Pd-Au-Ga compound PdAuGa4 [I4_1/amd] by r2SCAN => reflectance at 450 nm 64 %, reflectance at 550 nm 55 %, reflectance at 633 nm 66 %, reflectance at 650 nm 68 %
titanium tantalum gold carbide (Ti2TaAuC) [P4/mmm] by r2SCAN => reflectance at 450 nm 55 %, reflectance at 550 nm 53 %, reflectance at 633 nm 51 %, reflectance at 650 nm 49 %
Zr3C [R-3m] by r2SCAN => reflectance at 450 nm 43 %, reflectance at 550 nm 38 %, reflectance at 633 nm 38 %, reflectance at 650 nm 40 %
Mg-Cu-Ag compound MgCu4Ag [F-43m] by r2SCAN => reflectance at 450 nm 58 %, reflectance at 550 nm 68 %, reflectance at 633 nm 80 %, reflectance at 650 nm 81 %
Nb12ZnSn3 [Pmmm] by r2SCAN => reflectance at 450 nm 55 %, reflectance at 550 nm 56 %, reflectance at 633 nm 60 %, reflectance at 650 nm 60 %
Y-Ni-Rh compound Y4NiRh [C2/c] by r2SCAN => reflectance at 450 nm 46 %, reflectance at 550 nm 48 %, reflectance at 633 nm 49 %, reflectance at 650 nm 49 %
B31 NiSi by r2SCAN => reflectance at 450 nm 46 %, reflectance at 550 nm 51 %, reflectance at 633 nm 49 %, reflectance at 650 nm 49 %
Sr-Ga-Al compound SrGaAl [P4/nmm] by r2SCAN => reflectance at 450 nm 58 %, reflectance at 550 nm 62 %, reflectance at 633 nm 57 %, reflectance at 650 nm 56 %